DFT results

At the LDA+SOC level, the (100) face of FePd3Cu [No. 63] (film thickness 3.9 Å) shows a work function of 5.3 eV.
At the r²SCAN+rVV10 level, a neutral Cl vacancy (site 2 of 2) in Mn2Cl2BrI [Cm] (24-atom cell) shows a mean outward NN displacement Δr around the defect of 0.495 Å and a maximum change in position of a host atom of 0.580 Å.